crystal; space group; case; theory; remark; result
RhCo4Ga5; P4/mmm; -; DFT (r2SCAN); doubtful; "spin polarisation near the Fermi level 31.04 %; shear modulus (Hill average) 77.18 GPa; Young's modulus (Hill average) 203.7 GPa; elastic constant C11 260.6 GPa; elastic constant C12 149.1 GPa; elastic constant C13 163.1 GPa"
RuTiZr₂N₄; P2₁/m, #11; neutral Zr monovacancy (V(Zr)) (site 2 of 2), 32-atom simulation cell, with respect to the elemental phases; MACE-MPA-0 (machine-learned potential); -; formation energy 3.4 eV
BiInMg₁₄; P4/mmm, #123; -; DFT (r2SCAN); -; density of states within about 0.4 eV of the Fermi level 0.391 states/eV per atom
Co3Ru3Ni2Cu6; Amm2; -; DFT-PBEsol; -; formation energy 0.2 eV per atom
PdRhFe(110) surface; P4/nmm, #129; t_film = 5.7 Å; HSE12; -; "density of states within about 0.2 eV of the Fermi level 0.338 states/eV per atom; spin polarisation near the Fermi level -23.89 %; largest spin moment on one atom 3.775 μB"
Pd₃CoSe₆; R3̄, #148; -; PET-OMat-S (machine-learned potential); -; formation energy -0.3 eV per atom
In2AlPAs2; P-3m1; -; hybrid DFT (HSE06); -; density of states within about 0.4 eV of the Fermi level 0.369 states/eV per atom
ordered Cs₀.₅K₀.₅CdP(112̄0) surface; P3̄m1, #164; t_film = 4.4 Å; DFT-PBEsol; -; electron affinity 1.2 eV
AuSbTe(110) surface; C2/c, #15; t_film = 4.2 Å; hybrid DFT (HSE06); -; computed band gap 1.1 eV
Zr₂N₂O; C2/m, #12; neutral N monovacancy (V(N)) (5-fold site), 30-site supercell; hybrid DFT (HSE06); -; "computed widest gap near the Fermi level 1.363 eV; computed gap between filled and empty levels 0.000 eV"
MgZn3O4; Pmc21; N substituting for O (site 1 of 4), 6.25% N; DFT-PBEsol; -; "net spin moment of the cell 1 μB; largest spin moment on one atom 0.477 μB"
K2NiF4-type VSr₂O₄(100) surface; -; t_film = 9.4 Å; vdW-DF; -; magnetic moment 0.1 μB per atom
ordered W₀.₇₅Mo₀.₂₅Ge₀.₅Si₁.₅; C2/m, #12; Si-site Ga (Ga(Si)) (next to 3 Mo, 5 Si and 2 W), 1 out of 18; r2SCAN+D3(BJ)-ATM; -; density of states within about 0.4 eV of the Fermi level 0.172 states/eV per atom
ordered InP₀.₂As₀.₆Sb₀.₂(010) surface; Imm2, #44; t_film = 8.7 Å; HSEsol; -; ionization energy 5.1 eV
antifluorite Li₂O(311) surface; -; t_film = 13.8 Å; hybrid DFT (HSE06); -; surface energy 1.6 J/m²
AuNbHf; P4/nmm, #129; -; DFT (r2SCAN); -; computed band gap 0.0 eV
Cu₂MgP₂O₈; C2, #5; neutral O monovacancy (V(O)) (site 3 of 4), 52-site supercell; DFT-PBEsol; -; "net spin moment of the cell 6 μB; largest spin moment on one atom 0.607 μB"
AlGaNAs(100) surface; Pmn2₁, #31; t_film = 3.5 Å; HISS; -; ionization energy 6.3 eV
SnGeSi₄; Pm, #6; Si-site B (B(Si)) (site 4 of 8), 1 out of 16; DFT (r2SCAN); -; computed gap between filled and empty levels 0.000 eV
Ga₆Se₅S; P3m1, #156; neutral native Se interstitial (Seᵢ), 36-site supercell; r2SCAN+D3(BJ); -; largest shift of a host atom 0.733 Å
PtTi₂Si₂; P4/mbm, #127; -; hybrid DFT (HSE06); -; "density of states within about 0.4 eV of the Fermi level 0.402 states/eV per atom; shear modulus (Hill average) 105.0 GPa; Young's modulus (Hill average) 265.6 GPa; elastic constant C11 351.3 GPa; elastic constant C12 127.2 GPa; elastic constant C13 136.5 GPa"
RhMg₂Si; P6₃/mmc, #194; -; r2SCAN+rVV10; -; volume 17 Å³ per atom
CuIr₄La₂P₃; P4̄m2, #115; La-site Lu (Lu(La)), 1 out of 6; r2SCAN+D3(BJ)-ATM; -; density of states within about 0.4 eV of the Fermi level 0.359 states/eV per atom
ordered Sr₁.₅Ca₂.₅NiS₆; R32, #155; -; hybrid DFT (HSE06); -; formation energy -1.6 eV per atom